Computed values

compound	system	theory	result
Si(OSiH3)(GeH3)2-GeH3 dissolved in water	prior to attack on the bond marked by the dash	ωB97M-V/SMD//B3LYP-D4	Si–Ge(leaving group) Wiberg bond index 0.95; IAO partial charge of the central Si 0.62 e; IAO charge on the leaving Ge 0.20 e; HOMO level -9.113 eV; LUMO eigenvalue (state may have diffuse character) 0.931 eV
the first transition state in the aqueous oxidation of the Si-Ge bond of SiH2F-GeH3 (a cluster model of SiGe) by H2O2	3 further explicit waters, etchant at 1 mol/L, multistep oxidation; at this point: Si-O forms and 2 H transfers	ωB97M-V/SMD//B3LYP-D4	Si–Ge(leaving group) Wiberg bond index 0.90; IAO partial charge of the central Si 0.97 e; IAO charge on the leaving Ge 0.14 e; Wiberg index for the partially formed Si-O bond 0.42
the intermediate in the aqueous oxidation of the Si-Ge bond of Si(OSiH3)3-GeH3 (a cluster model of SiGe under its native oxide) by HO2⁻	3 further explicit waters, etchant at 1 mol/L, multistep oxidation; at this point: adduct	ωB97M-V/SMD//B3LYP-D4	Si–Ge(leaving group) Wiberg bond index 0.82; IAO partial charge of the central Si 1.52 e; IAO charge on the leaving Ge 0.12 e
first transition state encountered when aqueous F⁻ breaks the Si-Ge bond of SiH2(GeH3)-GeH3 (a cluster representing SiGe)	3 further explicit waters, etchant at 1 mol/L, associative path; at this point: Si-F forms	ωB97M-V/SMD//B3LYP-D4	Si–Ge(leaving group) Wiberg bond index 0.87; IAO partial charge of the central Si 0.48 e; IAO charge on the leaving Ge 0.09 e; Wiberg index for the partially formed Si-F bond 0.18
intermediate in the aqueous oxidation of the Si-Ge bond of SiH2(GeH3)-GeH3 (a cluster model of SiGe) by H2O2	3 further explicit waters, etchant at 1 mol/L, multistep oxidation; at this point: adduct	ωB97M-V/SMD//B3LYP-D4	Si–Ge(leaving group) Wiberg bond index 0.94; IAO partial charge of the central Si 0.42 e; IAO charge on the leaving Ge 0.18 e; Si-O Wiberg bond order (new bond) 0.26
third transition state in the aqueous oxidation of the Si-Ge bond of SiH(OH)2-GeH3 (a cluster model of SiGe) by H2O2	3 further explicit waters, etchant at 1 mol/L, multistep oxidation; at this point: Ge-O forms, Si-Ge breaks, O-O breaks and H transfer	ωB97M-V/SMD//B3LYP-D4	Si–Ge(leaving group) Wiberg bond index 0.63; IAO partial charge of the central Si 1.39 e; IAO charge on the leaving Ge 0.12 e
the intermediate in the aqueous oxidation of the Si-Ge bond of SiH2(OH)-GeH3 (a cluster model of SiGe) by HO2⁻	3 further explicit waters, etchant at 1 mol/L, multistep oxidation; at this point: adduct	ωB97M-V/SMD//B3LYP-D4	Si–Ge(leaving group) Wiberg bond index 0.90; IAO partial charge of the central Si 0.93 e; IAO charge on the leaving Ge 0.10 e
intermediate in the aqueous oxidation of the Si-Ge bond of Si(OSiH3)(GeH3)2-GeH3 (a cluster model of SiGe under its native oxide) by H2O2	3 further explicit waters, etchant at 1 mol/L, multistep oxidation; at this point: adduct	ωB97M-V/SMD//B3LYP-D4	Si–Ge(leaving group) Wiberg bond index 0.92; IAO partial charge of the central Si 0.68 e; IAO charge on the leaving Ge 0.19 e
second transition state in the aqueous oxidation of the Si-Ge bond of Si(OSiH3)2(GeH3)-GeH3 (a cluster model of SiGe under its native oxide) by HO2⁻	3 further explicit waters, etchant at 1 mol/L, multistep oxidation; at this point: Ge-O forms, Si-Ge breaks and O-O breaks	ωB97M-V/SMD//B3LYP-D4	Si–Ge(leaving group) Wiberg bond index 0.61; IAO partial charge of the central Si 1.30 e; IAO charge on the leaving Ge 0.06 e
first intermediate in the aqueous cleavage of the Si-Ge bond of Si(OH)3-GeH3 (a cluster model of SiGe) by F⁻	3 further explicit waters, etchant at 1 mol/L, associative path; at this point: adduct	ωB97M-V/SMD//B3LYP-D4	Si–Ge(leaving group) Wiberg bond index 0.83; IAO partial charge of the central Si 1.61 e; IAO charge on the leaving Ge 0.07 e; Si-F Wiberg bond order (new bond) 0.44
first intermediate in the aqueous cleavage of the Si-Ge bond of SiH2(GeH3)-GeH3 (a cluster model of SiGe) by F⁻ with NH4⁺	3 further explicit waters, etchant at 1 mol/L, its parts already together, direct path with no adduct; at this point: with the bond broken and a new group on the center	ωB97M-V/SMD//B3LYP-D4	Si–Ge(leaving group) Wiberg bond index 0.07; IAO partial charge of the central Si 0.87 e; IAO charge on the leaving Ge -0.33 e; Si-F Wiberg bond order (new bond) 0.53
first transition state encountered when aqueous F⁻ breaks the Si-Ge bond of SiH2(OH)-Ge(SiH3)3 (a cluster representing SiGe)	3 further explicit waters, etchant at 1 mol/L, associative path; at this point: Si-F forms	ωB97M-V/SMD//B3LYP-D4	Si–Ge(leaving group) Wiberg bond index 0.90; IAO partial charge of the central Si 0.98 e; IAO charge on the leaving Ge -0.33 e; Wiberg index for the partially formed Si-F bond 0.18